We ran r2SCAN+rVV10 on NaAl5Ge (Amm2) and found that its majority-minus-minority spin polarisation of the current is 0.0 %, its root-mean-square Fermi speed ⟨v_F²⟩^(1/2) is 8.47 10⁵ m/s, its ωp,min over all directions is 3.17 eV, its product of bulk resistivity and electron mean free path is 15.1 10⁻¹⁶ Ω m², its product of bulk resistivity and mean free path along the most favourable axis is 10.0 10⁻¹⁶ Ω m² and its resistivity scaling figure of merit ρ0 × λ (worst axis) is 37.5 10⁻¹⁶ Ω m². When Y₃Ge₃Br₂ (C2/m) is calculated with r2SCAN+rVV10, the majority-minus-minority spin polarisation of the current is 0.0 %, the root-mean-square Fermi speed ⟨v_F²⟩^(1/2) is 3.66 10⁵ m/s, the ωp,min over all directions is 1.09 eV, the product of bulk resistivity and electron mean free path is 46.9 10⁻¹⁶ Ω m², the product of bulk resistivity and mean free path along the most favourable axis is 26.1 10⁻¹⁶ Ω m² and the resistivity scaling figure of merit ρ0 × λ (worst axis) is 144.0 10⁻¹⁶ Ω m². We ran DFT-r2SCAN on Sc₂Rh₃Zn (P-3m1) and found that its majority-minus-minority spin polarisation of the current is 0.0 %. We ran r2SCAN+rVV10 on Ni4Bi13I6 (Immm) and found that its majority-minus-minority spin polarisation of the current is 0.0 %, its root-mean-square Fermi speed ⟨v_F²⟩^(1/2) is 4.97 10⁵ m/s, its ωp,min over all directions is 0.42 eV, its product of bulk resistivity and electron mean free path is 46.8 10⁻¹⁶ Ω m², its product of bulk resistivity and mean free path along the most favourable axis is 17.0 10⁻¹⁶ Ω m² and its resistivity scaling figure of merit ρ0 × λ (worst axis) is 902.6 10⁻¹⁶ Ω m². When Ba₂Pt₂I (P6₃/mmc) is calculated with r2SCAN+rVV10, the majority-minus-minority spin polarisation of the current is 14 %, the root-mean-square Fermi speed ⟨v_F²⟩^(1/2) is 3.14 10⁵ m/s, the ωp,min over all directions is 0.89 eV, the product of bulk resistivity and electron mean free path is 34.2 10⁻¹⁶ Ω m², the product of bulk resistivity and mean free path along the most favourable axis is 23.7 10⁻¹⁶ Ω m² and the resistivity scaling figure of merit ρ0 × λ (worst axis) is 314.8 10⁻¹⁶ Ω m². We ran r2SCAN+rVV10 on BaMgRh₂H₄ (P4/mmm) and found that its majority-minus-minority spin polarisation of the current is 0.0 %, its root-mean-square Fermi speed ⟨v_F²⟩^(1/2) is 8.06 10⁵ m/s, its ωp,min over all directions is 3.65 eV, its product of bulk resistivity and electron mean free path is 13.2 10⁻¹⁶ Ω m², its product of bulk resistivity and mean free path along the most favourable axis is 10.8 10⁻¹⁶ Ω m² and its resistivity scaling figure of merit ρ0 × λ (worst axis) is 23.4 10⁻¹⁶ Ω m². When ThTe (P-6m2) is calculated with r2SCAN+rVV10, the majority-minus-minority spin polarisation of the current is 0.0 %. We ran r2SCAN+rVV10 on Ca₂Ni(CN₂)N (P4/mbm) and found that its majority-minus-minority spin polarisation of the current is 0.0 %, its root-mean-square Fermi speed ⟨v_F²⟩^(1/2) is 5.53 10⁵ m/s, its ωp,min over all directions is 0.34 eV, its product of bulk resistivity and electron mean free path is 50.9 10⁻¹⁶ Ω m², its product of bulk resistivity and mean free path along the most favourable axis is 17.2 10⁻¹⁶ Ω m² and its largest intraband plasma frequency is 4.01 eV. We ran DFT-r2SCAN on LuNiAl₄ (Cmcm) and found that its majority-minus-minority spin polarisation of the current is 0.0 %, its ωp,min over all directions is 2.80 eV, its highest Drude plasma frequency along any direction is 5.41 eV, its product of bulk resistivity and electron mean free path is 16.6 10⁻¹⁶ Ω m², its product of bulk resistivity and mean free path along the most favourable axis is 11.9 10⁻¹⁶ Ω m² and its resistivity scaling figure of merit ρ0 × λ (worst axis) is 37.0 10⁻¹⁶ Ω m². We ran DFT-r2SCAN on Li₂MgGa (F-43m) and found that its majority-minus-minority spin polarisation of the current is 0.0 %, its ωp,min over all directions is 6.49 eV, its highest Drude plasma frequency along any direction is 6.49 eV, its product of bulk resistivity and electron mean free path is 11.9 10⁻¹⁶ Ω m², its product of bulk resistivity and mean free path along the most favourable axis is 11.9 10⁻¹⁶ Ω m² and its resistivity scaling figure of merit ρ0 × λ (worst axis) is 11.9 10⁻¹⁶ Ω m². When Sr2NbO4 (I4/mmm) is calculated with r2SCAN+rVV10, the majority-minus-minority spin polarisation of the current is 0.0 %, the root-mean-square Fermi speed ⟨v_F²⟩^(1/2) is 4.79 10⁵ m/s, the ωp,min over all directions is 0.28 eV, the product of bulk resistivity and electron mean free path is 28.4 10⁻¹⁶ Ω m², the product of bulk resistivity and mean free path along the most favourable axis is 19.0 10⁻¹⁶ Ω m² and the highest Drude plasma frequency along any direction is 3.65 eV. We ran DFT-r2SCAN on BaPdP (P2₁3) and found that its majority-minus-minority spin polarisation of the current is 0.0 %.